First-principles data

r2SCAN meta-GGA gives NiZnGa [P6_3/mmc, #194] a G of 44 GPa and a tensile modulus of 120 GPa. r2SCAN meta-GGA predicts that La2Mn3FeSi4 [P-4m2] has a G of 73 GPa and a tensile modulus of 174 GPa. r2SCAN meta-GGA predicts that ordered Cd0.2Zn0.8O [I-4m2, #119] has a G of 33 GPa and a tensile modulus of 91 GPa. r²SCAN+U predicts that Sr2FeUO6 [P2_1/c, #14] has a G of 65 GPa and a tensile modulus of 171 GPa. r2SCAN meta-GGA gives ZrMoMn [Cmcm] a G of 56 GPa and a tensile modulus of 149 GPa. r2SCAN meta-GGA predicts that BiAuO2 [P2_1/m, #11] has a G of 21 GPa and a tensile modulus of 57 GPa. r2SCAN meta-GGA predicts that Ho4SeS2 [R-3m, #166] has a G of 45 GPa and a tensile modulus of 113 GPa. r²SCAN+rVV10 gives CaHgSn2P4 [I-4, #82] a G of 15 GPa and a tensile modulus of 42 GPa.